Q: What does r2SCAN+rVV10 give for butylphosphonic acid adsorbed on clean Cu(111) (1.48 nm² cell)?
A: The shortest O–Cu distance between the molecule and the surface (O in the molecule, Cu in the surface) is 2.03 Å and the net Bader charge of the adsorbed molecule is -0.06 e.